Within r2SCAN+D3(BJ), the (100) surface of Rb2NbO3F (space group I4mm) (8.0 Å film) is found to have an ionization potential of 4.76 eV.

Within HSE06, the Cd3SSe2(10-10) surface (space group P63mc, no. 186) (thickness t = 11.0 Å) is found to have an ionization potential of 6.24 eV.

The (100) surface of Ag2Al2SSe3 (space group C2) (10.8 Å film) was studied in r2SCAN, where its ionization potential equals 6.49 eV.

Within HSE06, a Pb_Sn center in a sheet of SnHf2Se6 (1 out of 4) is found to have an ionization potential of 6.41 eV.